AsAu2K5O4 in P-42m by r²SCAN+rVV10 => minimum eigenvalue of the hole effective-mass tensor 0.34 m_e, hole density-of-states effective mass 1.29 m_e, energy separation between the highest and second-highest valence bands at the VBM k-point 1.49 eV, minimum splitting between the top two valence bands near the VBM 1.39 eV, depth of the highest opposite-spin valence state below the valence band maximum 0.00 eV
ordered Mg0.25Cd0.75O in Pmn2_1 by a calculation of effective masses (r²SCAN on HSE06's structure, without spin-orbit coupling) => minimum eigenvalue of the hole effective-mass tensor 1.71 m_e, effective hole mass mh* along the direction of largest mass 3.95 m_e, energy separation between the highest and second-highest valence bands at the VBM k-point 0.04 eV, closest approach in energy of the next band to the lowest conduction band in the vicinity of the CBM 3.74 eV, minimum splitting between the top two valence bands near the VBM 0.00 eV, larger of the average electron and hole effective masses in r2SCAN 2.55 m_e